DFT results

Q: What does PBEsol on r2SCAN+rVV10 geometries give for rutile TiO2 with 2 Y for Ti and 1 Mo for Ti in 16 formula units (lowest arrangement found, stress-free, space group P1, the ideal rutile cell's axes a ≤ b) (remark: not checked against measurements; the rutile cell is partly reconstructed; the rutile cell can't hold a distortion that may lower it)?
A: The site-averaged aa component of the Mo Born effective charge tensor is 7.27 e, the average Z*bb(Mo) is 7.33 e, the mean Born effective charge Z*cc of Mo is 7.84 e, the site-averaged aa component of the O Born effective charge tensor is -2.87 e, the average Z*bb(O) is -2.89 e and the mean Born effective charge Z*cc of O is -3.39 e.